rev-vdW-DF2 gives W3ZrS7Te (P3m1) a volume of 19.7 Å³/atom.